Crystal; Functional; Remark; Result
amorphous Fe74B15W11; DFT (r2SCAN); a learned potential made the glass; "specific heat capacity in the harmonic approximation at 100 K 0.189 J g⁻¹ K⁻¹; specific heat capacity in the harmonic approximation at 150 K 0.262 J g⁻¹ K⁻¹; specific heat capacity in the harmonic approximation at 200 K 0.303 J g⁻¹ K⁻¹; specific heat capacity in the harmonic approximation at 250 K 0.328 J g⁻¹ K⁻¹; specific heat capacity in the harmonic approximation at 300 K 0.345 J g⁻¹ K⁻¹; specific heat capacity in the harmonic approximation at 400 K 0.363 J g⁻¹ K⁻¹"
amorphous Al41Si35Ba24 oxide; r2SCAN+rVV10; a learned potential made the glass; "specific heat capacity in the harmonic approximation at 100 K 0.221 J g⁻¹ K⁻¹; specific heat capacity in the harmonic approximation at 150 K 0.325 J g⁻¹ K⁻¹; specific heat capacity in the harmonic approximation at 200 K 0.410 J g⁻¹ K⁻¹; specific heat capacity in the harmonic approximation at 250 K 0.480 J g⁻¹ K⁻¹; specific heat capacity in the harmonic approximation at 300 K 0.537 J g⁻¹ K⁻¹; specific heat capacity in the harmonic approximation at 400 K 0.620 J g⁻¹ K⁻¹"
Hf0.6Sr0.33Ti0.07O1.67 glass; r2SCAN+rVV10; a learned potential made the glass; "specific heat capacity in the harmonic approximation at 500 K 0.364 J g⁻¹ K⁻¹; specific heat capacity in the harmonic approximation at 600 K 0.374 J g⁻¹ K⁻¹"
SiAlZrOxNy glass (Si:Al:Zr = 51:39:10, O:N = 61:39); r2SCAN+rVV10; a learned potential made the glass; "specific heat capacity in the harmonic approximation at 500 K 0.886 J g⁻¹ K⁻¹; specific heat capacity in the harmonic approximation at 600 K 0.940 J g⁻¹ K⁻¹"
glassy Mo0.77Fe0.23; DFT (r2SCAN); "a learned potential made the glass; some cells are partly ordered"; "specific heat capacity in the harmonic approximation at 100 K 0.181 J g⁻¹ K⁻¹; specific heat capacity in the harmonic approximation at 150 K 0.229 J g⁻¹ K⁻¹; specific heat capacity in the harmonic approximation at 200 K 0.252 J g⁻¹ K⁻¹; specific heat capacity in the harmonic approximation at 250 K 0.264 J g⁻¹ K⁻¹; specific heat capacity in the harmonic approximation at 300 K 0.271 J g⁻¹ K⁻¹; specific heat capacity in the harmonic approximation at 400 K 0.278 J g⁻¹ K⁻¹"
amorphous Si43H36N21 at 2.066 g/cm³; r2SCAN+rVV10; a learned potential made the glass; "specific heat capacity in the harmonic approximation at 500 K 1.16 J g⁻¹ K⁻¹; specific heat capacity in the harmonic approximation at 600 K 1.24 J g⁻¹ K⁻¹"
amorphous Si88Ti7Al5 oxide; r2SCAN+rVV10; a learned potential made the glass; "specific heat capacity in the harmonic approximation at 500 K 0.957 J g⁻¹ K⁻¹; specific heat capacity in the harmonic approximation at 600 K 1.02 J g⁻¹ K⁻¹"
Ga0.13Te0.69Se0.18 glass; r2SCAN+rVV10; a learned potential made the glass; "specific heat capacity in the harmonic approximation at 500 K 0.222 J g⁻¹ K⁻¹; specific heat capacity in the harmonic approximation at 600 K 0.222 J g⁻¹ K⁻¹"